Simulation summary

formula, symmetry, case, functional, remark, result
bare Ru(0001), -, "(diethylamino)trimethylsilane adsorbed, 1.01 nm² cell", r²SCAN+rVV10, -, "shortest H–Ru distance between the molecule and the surface (H in the molecule, Ru in the surface) 2.09 angstrom; adsorption-induced elongation of the molecule's longest-stretched Si-N bond 5 %; Bader charge of the adsorbate 0.03 e"
S substituting for Ti at the coincidence interface of C54 TiSi2(001) with Si-terminated 3C-SiC(111), -, "one solute atom per 0.59 nm², matched at 3:7 surface cells, rotated by 10.7°, SiC strained by 1.6% and 1%, with a the shortest axis and c the longest", DFT (r2SCAN), "not checked against measurements; an idealized interface, with no sites tried inside the SiC", "free-surface segregation energy from a substitutional site in bulk TiSi2 (negative if bound), solute on the TiSi2 fracture surface -4.60 eV"
gas-phase unimolecular decomposition of the SiH2Br2 cation to SiH2Br + Br⁺, -, -, ωB97M-V//ωB97X-D3(BJ), not checked against measurements, dissociation energy at 0 K 5.32 eV
polar o-Hf0.5Zr0.5O2 with 3.12% of the cations replaced by Ca and 1.56% of the O sites left vacant as compensation, -, "(001) layer, -2% biaxial strain, one quasi-random Zr16Hf15CaO63 structure, lowest polarization-inversion path found with no constraint on the path, 32 formula units", DFT (PBEsol), not checked against measurements; the path passes a structure below both polar states, polarization reversal barrier 27.5 meV per formula unit
monoclinic hafnium(IV) oxide, P21/c, "Nb_Hf, charge -1, spin 1, about C1 symmetry, nucleus: Hf with 7 O at 2.05 to 2.26 Å, 3.39 Å from the atom with the most spin", r²SCAN on HSE06 geometries, -, net unpaired spin inside the atomic Voronoi polyhedron 0.013 electrons
hexagonal La2O3, P-3m1, "C on La's site, in its lowest form at each charge", hybrid DFT (HSE06), the same atoms are lower as another defect; the supercell may bias an open shell's anisotropy; not checked against measurements, "minimum principal component of the elastic dipole tensor, charge state -3, Fermi level at the valence band maximum (positive for expansion) 14.7 eV; intermediate principal value of the elastic dipole tensor (positive = expansive) for charge state -3, Fermi level at the VBM 19.2 eV; largest elastic dipole eigenvalue at charge -3, Fermi energy at the valence-band maximum (positive if the lattice expands) 23.7 eV"
the gas-phase reaction Ni(PF3)4 → Ni(PF3)3 + PF3, -, -, ωB97M(2)//PBE0-D3(BJ), the same calculation in ωB97M-V missed its lab check, reaction enthalpy ΔrH at T = 298 K 188.3 kJ mol⁻¹
clean (100) surface of TiN, -, "C atom (bonded to 2 H and 2 C; one of 2 alike) of intact adsorbed trimethyl(pyrrolidino)silane, adsorbed at an areal density of 0.86/nm²", PBEsol ΔSCF on r²SCAN+rVV10 geometries, not checked against measurements; the hole is probably overscreened in this small cell, "core-level C 1s binding-energy shift (relative to C bonded to 2 H and 2 C in gaseous SiMe3(NC4H8), after adding the adsorbate-free surface's work function) -1.18 eV"
gallium monophosphide, F-43m, "ISF lying in the (111) plane, 3% out-of-plane compression, with work against the resulting constant stress counted in the energy", HSE06 on r²SCAN geometries, not checked against measurements, fault energy per unit area 58.4 mJ/m²
the aqueous cleavage of the Si-Ge bond of Si(GeH3)(OH)2-GeH3 (a cluster model of SiGe) by HF2⁻ with NH4⁺, -, "3 further explicit waters, etchant at 1 mol/L, its parts already together, associative path", LC-ωPBE-D3(BJ)/SMD//B3LYP-D4, this method missed its lab check, "relative Gibbs energy of the pre-reactive complex (25 °C, separated reactants as zero) 14.6 kJ mol⁻¹; Gibbs free energy of the first transition state (Si-F bond formation) relative to the separated reactants at 25 °C 44.2 kJ mol⁻¹; relative Gibbs energy of intermediate 1 (adduct, 25 °C, separated reactants = 0) 37.5 kJ mol⁻¹; ΔG(isolated reactants → transition state 2) for cleavage of the Si–Ge bond at 25 °C 60.9 kJ mol⁻¹; Gibbs energy of the 2nd intermediate with respect to the infinitely separated reactants at 25 °C (bond ruptured, new group attached to the centre) 49.4 kJ mol⁻¹; G(TS3, 3 H transfers) − ΣG(isolated reactants) at 25 °C 43.7 kJ mol⁻¹"
isolated neutral Li–Ar diatomic system, -, "lowest-energy electronic solution found, vs. two non-interacting atoms", scalar-relativistic LDA, not checked against measurements, pair potential V(r) at r = 0.25 Å 906.4 eV; pair potential V(r) at r = 0.3 Å 629.1 eV; pair potential V(r) at r = 0.35 Å 446.3 eV; pair potential V(r) at r = 0.4 Å 322.6 eV; pair potential V(r) at r = 0.45 Å 238.0 eV; pair potential V(r) at r = 0.5 Å 179.4 eV
"ZrO2 in the tetragonal P42/nmc structure with Ca replacing 3.12% of the cations, charge-balanced by vacancies on 1.56% of the O sites", -, "in-plane lattice fixed to the polar phase's (001) plane at -2% biaxial strain, most stable orientation of this phase, one Zr31CaO63 special quasirandom structure", r²SCAN+rVV10, -, mean Born charge of calcium 2.55 e; mean Born charge of zirconium 5.44 e; mean Born charge of oxygen -2.72 e
rutile-type TiO2 with 2 substitutional Al on the Ti sublattice and 1 vacancy on the O sublattice per 16-formula-unit cell, -, "lowest-energy config. found, (110) film, ε_biaxial = +1%, SG Cm, ideal rutile axes a ≤ b", DFT-LDA, not checked against measurements; the rutile cell can't hold a distortion that may lower it; for one orientation of the dopants, lattice parameter a 4.546 angstrom; lattice parameter b 4.546 angstrom; c-axis length 2.941 angstrom; formula-unit volume 30.40 Å³; maximum deviation from 90° of the angles between lattice vectors 0.2 deg
diamond cubic elemental silicon, -, "(In_Si + Au_Si) complex, M_tot = 1 μ_B at q = -1, M_tot = 0 μ_B at q = -2", hybrid DFT (HSE06), "from an extrapolated curve; such barriers missed their lab check, and real ones can be far lower", "hole capture barrier Eb (classical, CCD, initial charge state q = -2) 1.97 eV"
an isolated pair of neutral Sn and Os atoms, -, "lowest electronic state found, classical scattering by the repulsive part of the potential, by centre-of-mass energy", scalar-relativistic PBE0, not checked against measurements, momentum-transport cross section for collisions at 100 eV 5.58 Å²; momentum-transport cross section for collisions at 300 eV 3.65 Å²; momentum-transport cross section for collisions at 1000 eV 2.10 Å²; momentum-transport cross section for collisions at 3000 eV 1.19 Å²
amorphous In-Ga oxide (In:Ga = 3:1), -, "O atom (bonded to 2 In and 1 Ga; 3.91 Å from the defect) at interstitial H (charge -1; as H on metal; nearest metals In at 1.8 Å, In at 2.0 Å, Ga at 3.3 Å, Ga at 3.4 Å and Ga at 3.5 Å)", DFT (r2SCAN), such values missed their lab check; a learned potential made the glass; usually not the lowest form at this charge; includes a lasting rearrangement of the glass, nuclear quadrupole coupling constant C_Q of ¹⁷O 5.22 MHz; EFG asymmetry parameter η 0.45
interstitial O near the interface of Si4O5N2 on Si(001), -, "0.5 Å into the amorphous Si4O5N2 from interface 2, bonded to 2 Si at charge 0, Fermi level at the VBM of Si, against O2 molecules", DFT (r2SCAN), one site in one model; the defect moves or rebonds away from this site; not checked against measurements, formation energy (q = 0) -4.06 eV
gaseous RuBr2(CO), -, name: dibromo(carbonyl)ruthenium, ωB97M-V//ωB97X-D3(BJ), -, 2S+1 (ground state) 3
reaction [FeF2(H2O)4]⁺ + F⁻ ⇌ [FeF3(H2O)3] + H2O in aqueous solution, -, -, r²SCAN-D4/SMD//B3LYP-D4 with no outer waters, the same calculation in ωB97M-V/SMD missed its lab check; the method's mean absolute error on like measurements is 8.8 log units, decadic logarithm of the complexation constant at 25 °C 19.3
amorphous In-Ga-Zn oxide (In:Ga:Zn = 4:2:3), -, "Ga atom (bonded to 4 O; 3.34 Å from the defect) at an O vacancy holding two H (charge +2; as one H on metal and a hydroxyl; the missing O was bonded to 4 In; nearest metals In at 2.1 Å, In at 2.3 Å, In at 2.6 Å, In at 2.6 Å and In at 3.3 Å)", DFT (r2SCAN), such values missed their lab check; a learned potential made the glass, quadrupole interaction constant C_Q of the ⁷¹Ga nucleus 20.3 MHz; EFG asymmetry parameter η 0.74
amorphous indium-zinc oxide (1:2 In:Zn), -, "O atom (bonded to 2 In and 2 Zn; 3.23 Å from the defect) at an O vacancy holding one H (charge +1; as H on metal; the missing O was bonded to 4 In; nearest metals In at 1.9 Å, In at 2.2 Å, In at 2.5 Å, Zn at 2.9 Å and In at 2.9 Å)", HSE06 on r²SCAN geometries, such values missed their lab check; a learned potential made the glass, nuclear quadrupole coupling constant C_Q of ¹⁷O 2.36 MHz
gaseous CuCl(NH3), -, name: amminechlorocopper, ωB97M-V//ωB97X-D3(BJ), -, Cu 4s component of the MO hosting the attached electron after geometry relaxation of the anion 17 %; H 1s component of the MO hosting the attached electron after geometry relaxation of the anion 13 %; N 2s component of the MO hosting the attached electron after geometry relaxation of the anion 8 %; fraction of the relaxed anion's excess-electron orbital outside the occupied free-atom shells 57 %; RMS radius of the excess-electron orbital in the relaxed anion 3.6 angstrom
one Sc atom on free-standing monolayer h-BN with a single B vacancy, -, -, r²SCAN+rVV10, this method missed its lab check, "binding strength at the deepest site, measured from the isolated atom (positive if bound) 11.73 eV; relative energy of the permeation transition state (reference: isolated atom) -9.59 eV; E_f at the lowest-energy site (μ_Sc = bulk Sc) -7.54 eV; transition-state energy for passing through the sheet, relative to bulk Sc -5.40 eV; most favourable site energy, adatom on the perfect sheet taken as zero -11.08 eV; energy relative to an adatom on the pristine sheet at the transition state for passing through -8.94 eV"
"one Sb atom on free-standing monolayer h-BN with a 21.8° tilt boundary of pentagons and heptagons, with B-B bonds", -, -, r²SCAN+rVV10, not checked against measurements, "through-sheet diffusion barrier from above, starting at the landing site 6.15 eV; crossing barrier from the lower face to the upper face, with the landed adatom as initial state 6.15 eV"
cleavage of the CHF2CH2–F bond in gas-phase CH2FCHF2, -, "parent molecule: 1,1,2-trifluoroethane", PBE0-D3(BJ)//ωB97X-D3(BJ), not checked against measurements, BDE at 0 K 4.62 eV
platinum, Fm-3m, substitutional Y on the Pt site at the (111) intrinsic stacking fault, DFT (r2SCAN), not checked against measurements, "ΔE_seg (site adjacent to the fault plane, nearest position, negative = segregation favored) -0.278 eV"
gaseous SeOF2⁺, -, "doublet, cation of: difluorooxoselenium", ωB97X-D3(BJ), -, harmonic normal-mode frequency no. 1 of 6 counted from the lowest 242 cm⁻¹; harmonic normal-mode frequency no. 2 of 6 counted from the lowest 285 cm⁻¹; harmonic normal-mode frequency no. 3 of 6 counted from the lowest 331 cm⁻¹; harmonic normal-mode frequency no. 4 of 6 counted from the lowest 743 cm⁻¹; harmonic normal-mode frequency no. 5 of 6 counted from the lowest 805 cm⁻¹; harmonic normal-mode frequency no. 6 of 6 counted from the lowest 820 cm⁻¹
Cu, Fm-3m, "Mg migration by the vacancy mechanism, path: the lowest for long-range travel, on Cu's site, paired with a vacancy of Cu", DFT (PBEsol), this method missed its lab check, "activation volume for migration (positive when the barrier increases with pressure) 1.5 Å³; minimum ∂Em/∂ε_biax over orientations, (111) plane, tensile strain positive -25 meV/%; biaxial strain sensitivity of the activation energy for migration, (111) plane, tension positive, signed maximum over orientations -15 meV/%; lower limit over orientations of the slope of hopping barrier versus tensile strain, uniaxial loading along [100] -66 meV/%; maximum strain derivative of the migration barrier over orientations, uniaxial stress along [100] (tensile strain positive) 41 meV/%"
freestanding MgO thin film with (110) surfaces and 10 cation layers derived from the Fm-3m rocksalt structure, -, clean film held at +2% biaxial lattice strain, r²SCAN+rVV10, not checked against measurements; the k-mesh can miss a band edge, bulk-referenced electron affinity (average of the two surfaces) 0.42 eV
β-trisilicon tetranitride, P63/m, "C_i, charge -1, spin 1/2, about Cs symmetry, nucleus: Si with 5 N at 1.76 to 1.94 Å, 1.9 Å from the atom with the most spin", PBEsol on HSE06 geometries, the isotropic part lacks core polarization, isotropic hyperfine interaction with the ²⁹Si nucleus 23.2 MHz; b(²⁹Si) (A∥ = a + 2b) 0.27 MHz
C2H4* → 2 CH2* on Mo(110), -, -, rev-vdW-DF2, not checked against measurements, ΔrE for separately adsorbed species -0.08 eV
Cl on O's site in amorphous Ga-Zn oxide (Ga:Zn = 1:1), -, "at an O site originally bonded to Ga at 1.79 Å, Zn at 1.90 Å, Zn at 1.95 Å, Fermi level at the conduction band minimum, against ½Cl2 and ½O2", DD-PBE0, a learned potential made the glass; not checked against measurements; one site in one model, "defect formation energy, q = +1 2.83 eV"